Simulation summary

* TiS (space group I41md), (100) surface, 11.2 Å film: SevenNet-0 (machine-learned potential) γ_surf 1.14 J m⁻²
* rhombohedral Sc4IrNiCu2 intermetallic (space group R-3m): DFT-HSE06 density of states within about 0.4 eV of the Fermi energy 0.516 states/eV per atom
* Rb2PbGe2Se4 (space group C2/m): DFT-HSE06 calculated VBM–CBM gap 1.23 eV
* tetragonal lanthanum iridium nickel germanide (La2Ir4NiGe3) (space group P-4m2), In_Ir (site 1 of 3), 1 in 12: DFT-r2SCAN a-axis length 4.212 angstrom, lattice parameter c 10.49 angstrom, average nearest-neighbor distance at the 4-coordinate dopant site 2.695 angstrom, lattice volume change on a per-atom basis 1.710 %
* 4Hb-tantalum(IV) selenide (space group P6_3/mmc), Fe_Ta (site 2 of 2), 1 in 12: PET-OMat-S (machine-learned potential) (remark: doubtful: it includes the strain energy of another functional's geometry) substitutional energy 1.61 eV
* orthorhombic Hf3Zr5Au8In4 intermetallic (space group Amm2): optB86b-vdW (remark: doubtful: it includes the strain energy of another functional's geometry) ΔE_f -0.53 eV atom⁻¹
* tetragonal lanthanum nickel nitride (LaNiN) (space group P4_2/mmc), Pd_Ni, 25% Pd: MS0 density of states within about 0.4 eV of the Fermi energy 0.336 states/eV per atom
* monoclinic barium strontium calcium sulfide (Ba2SrCaS4) (space group P2/m): HLE16 relative permittivity ε_r (electronic contribution, averaged over directions) 3.966, polarization-averaged long-wavelength refractive index 1.992
* BaAlSiF (space group P4/nmm), (100) surface, 12.6 Å film: HSE12+SOC E_vac − E_CBM 3.02 eV
* tetragonal lanthanum manganese iridium phosphide (La2MnIr3P4) (space group P-4m2): mBEEF density of states within about 0.4 eV of the Fermi energy 0.469 states/eV per atom
* monoclinic indium gold antimonide (InAu2Sb) (space group Pm), V_Au⁰ (next to 2 Au, 4 In and 2 Sb), 32-atom cell: DFT-r2SCAN density of states within about 0.4 eV of the Fermi energy 0.381 states/eV per atom
* rhombohedral sodium silver thallium fluoride (NaAgTl2F6) (space group R3), Si_Tl (6-fold site), 1 in 6: r2SCAN50 (remark: doubtful) calculated maximum gap around the Fermi energy 3.805 eV
* rhombohedral gadolinium ruthenium iodide (Gd7RuI12) (space group R-3): DFT-r2SCAN (remark: doubtful: the cell isn't fully relaxed) ΔE_f -1.57 eV atom⁻¹
* trigonal gallium aluminum nitride (GaAl2N3) (space group P31m), (10-10) slab, 9.4 Å film: EV93 ionisation energy 5.30 eV
* orthorhombic Co5Cu3 intermetallic (space group Fmm2): DFT-PBEsol a-axis length 4.931 angstrom, unit cell dimension b 8.135 angstrom, lattice parameter c 8.583 angstrom
* hexagonal manganese platinum germanide (MnPtGe) (space group P-6m2), (11-20) slab, 10.6 Å film: DFT-HSE06 (remark: doubtful: it includes the strain energy of another functional's geometry) γ_surf 1.19 J m⁻²
* La4Ti3O12 (space group R-3), Bi substituting for Ti (site 2 of 2), 1 in 6: TM net magnetic moment of the simulation cell (spin only) 1 μ_B, largest single-site spin moment (m_max) 0.181 μ_B
* Sc2Mn2CSi2 (space group I4/mmm), (100) surface, 7.5 Å film: PBEsol+DMFT largest screened d-shell local moment in the paramagnetic phase 2.989 μ_B, highest instantaneous on-site magnetic moment of the d electrons 3.260 μ_B
* Y2Rh3Cu (space group R-3m), Ag substituting for Cu, 1 in 4: optPBE-vdW density of states within about 0.4 eV of the Fermi energy 0.757 states/eV per atom
* orthorhombic Mg2BiAsO6 (space group Cmcm), P_O (3-fold site), 8.33% P: BEEF-vdW (remark: doubtful: the k-mesh, or the interpolation on it, may be too coarse) net magnetic moment of the simulation cell (spin only) 0.500 μ_B, largest single-site spin moment (m_max) 0.177 μ_B
* tetragonal Zr3Au intermetallic (space group P4/mmm), (110) slab, 4.5 Å film: r2SCAN+SOC density of states within about 0.2 eV of the Fermi energy 1.188 states/eV per atom
* trigonal zirconium tungstate (space group P-3m1), two-dimensional (2D) nanosheet, 1 layer: rVV10 ΔE_f -2.55 eV atom⁻¹
* orthorhombic scandium nickel phosphide (ScNiP) (space group Pnma), (010) slab, 7.4 Å film: DFT-r2SCAN ionisation energy 3.90 eV
* TaPd9Ga2 (space group P4/mmm): rev-vdW-DF2 density of states within about 0.4 eV of the Fermi energy 0.496 states/eV per atom